| Compound | Space group | Theory | Electron effective mass [electron masses] |
|---|---|---|---|
| B7 N1 P6 | I-4m2 | r2SCAN meta-GGA | 0.34 |
| Ba2 Cl6 Sr1 | P-62m | DFT-LDA | 0.55 |